Simulation summary

Q: What does r²SCAN give for Ni on Ti's site next to a vacancy of Ti in rock-salt TiN (Fm-3m) (in the lowest form on its migration path) (remark: not checked against measurements)?
A: The relaxation volume is -2.4 Å^3.

Task: estimate the LDA on r2SCAN+rVV10 geometries result for a free-standing (101) film of 6 cation layers cut from tetragonal (P42/nmc) Hf0.5Zr0.5O2 (indexed on a 3.6 × 3.6 × 5.2 Å cell, Hf and Zr in alternate planes, 1×2 cell, bare, doped with 2 Y for Hf and 1 O vacancy per 90 Å² cell, dopants in the middle layers) (remark: not checked against measurements; its sign can depend on which middle layer the dopants took).
Answer: change in the vacuum-level step ΔE_vac due to doping (high-E_vac minus low-E_vac surface, labeled before doping) 0.05 eV

Task: estimate the optB86b-vdW on r2SCAN geometries result for bismuth diffusion by exchange with a vacancy in hafnium diboride (P6/mmm) (on Hf's site, paired with a vacancy of Hf, rich limits set by the pure elements or spontaneous vacancies, ignoring other compounds) (remark: the same calculation in r2SCAN missed its lab check; may not be converged with the cell's size; an upper bound; diffusion in real samples may be far faster).
Answer: diffusion activation energy at the equilibrium vacancy concentration under Hf-rich conditions 10.10 eV and diffusion activation energy at the equilibrium vacancy concentration under B-rich conditions 6.97 eV

Task: estimate the HISS result for an undercoordinated C site (three Si neighbors, one dangling bond) to which O has been added near the boundary between SiO2 and the polar planes of 4H-SiC (1.0 Å into the 4H-SiC from interface 2, the C face, (000-1), of 4H-SiC against SiO2) (remark: one site in one model; the site was built around H, so may be tight; a lower structure may be missing; the passivant also bonds to other atoms; not checked against measurements).
Answer: detachment energy of oxygen as a free atom, with the charge state staying at -1 3.62 eV and BE w.r.t. free O atom (positive = bound, E_F at 4H-SiC CB edge) 3.62 eV

Q: What does HSE06 give for a complex of a silicon vacancy and a substitutional chlorine impurity at the carbon site (V_Si–Cl_C) in 4H-silicon carbide (on the hexagonal site of Si and the quasi-cubic site of C, net spin 1 μB at charge +2 and 2 μB at charge +1) (remark: the spin is unsure; may be a broken-symmetry spin state; such barriers missed their lab check, and real ones can be far lower)?
A: The classical hole-capture energy barrier from the crossing of the configuration-coordinate curves, initial charge +1 is 0.29 eV and the hole capture barrier from Marcus theory (initial charge state +1) is 0.29 eV.

Q: What does HISS give for an O vacancy with 2 N in place of 2 O beside it near the interface of amorphous HfO2 on amorphous InGaZn4O7 (0.6 Å into the amorphous InGaZn4O7 from interface 1) (remark: one site in one model; a nearby site is lower; a lower state of another sort isn't counted; includes a wider rearrangement of the stack; a lower structure may be missing; the defect moves or rebonds away from this site; an unsure charge correction; not checked against measurements)?
A: The defect passivation energy versus isolated N2 and O2 molecules, negative if exothermic, E_F at mid-gap of amorphous InGaZn4O7 is 4.98 eV.

Task: estimate the r2SCAN+rVV10 result for a substrate-free Hf0.5Zr0.5O2 film with a thickness of 6 cation layers, cut parallel to the (100) plane of the polar Pca21 crystal (polar axis c, Hf and Zr in alternate planes, 1×2 cell, bare, doped with 2 Dy for Hf and 1 O vacancy per 51 Å² cell, dopants in the outermost cation layer at the face with the lower vacuum level before doping) (remark: not checked against measurements; the doped film is only metastable).
Answer: E_sol per Dy (bixbyite Dy2O3 → monoclinic HfO2) 0.130 eV per Dy and change in the vacuum-level step ΔE_vac due to doping (high-E_vac minus low-E_vac surface, labeled before doping) 0.96 eV

Q: What does r2SCAN with semicore states give for a Ga atom (bonded to 4 O at 1.82 to 1.85 Å) (the lower in coupling of 2 such) in amorphous phase of In-Ga-Zn-O with 1:4:1 cation stoichiometry (defect-free, quenched sample 4) (remark: such values missed their lab check; a learned potential made the glass)?
A: The C_Q(⁷¹Ga) is -13.1 MHz.

Task: estimate the PBEsol ΔSCF on r2SCAN+rVV10 geometries result for a C atom (in C2F3O2; bonded to 2 O and C) of reacted CF3COOH (split into C2F3O2 (on Zr) and H (on O)) on clean (-111)-oriented monoclinic ZrO2 surface (coverage 0.75 per nm²) (remark: its lab check passed, but had no case like this; other products may be lower; less sure, as electrons probably drifted into a level that the hole pulls down).
Answer: C 1s binding energy (referenced to the vacuum level of the adsorbate-free surface, calibrated to one measured line) 293.85 eV

Task: estimate the DD-PBE0 on HSE06 geometries result for a complex of a substitutional zirconium impurity at the hafnium site and a substitutional niobium impurity at the hafnium site (Zr_Hf–Nb_Hf) in monoclinic hafnia (charge 0, spin 1/2, about C1 symmetry, nucleus: Zr with 7 O at 2.04 to 2.27 Å, part of the defect, 3.92 Å from the atom with the most spin) (remark: hardly checked against measurements for such a metal; the isotropic part is numerically unsure by about 3 MHz; the isotropic part lacks core polarization).
Answer: isotropic ⁹¹Zr HFCC -0.83 MHz

Q: What does BEEF-vdW on rev-vdW-DF2 geometries give for an ordered monolayer of the thiol C6H5F9S (R-SH → RS* + ½ H2, R = 1H,1H,2H,2H-perfluorohexyl) on Pt(111) (clean surface) (3 molecules per nm², 1 per cell) (remark: not checked against measurements)?
A: The reaction energy per molecule relative to the uncoated surface and gas-phase molecules (negative = favorable) is -1.54 eV and the work function of the surface without the monolayer is 5.92 eV.

Q: What does r2SCAN-D4//ωB97X-D3(BJ) give for the gas-phase ion-pair formation e⁻ + BMe2(OPh) → BMe2⁺ + OPh⁻ + e⁻ (remark: not checked against measurements)?
A: The thermodynamic energy threshold E_thr at 0 K is 8.67 eV.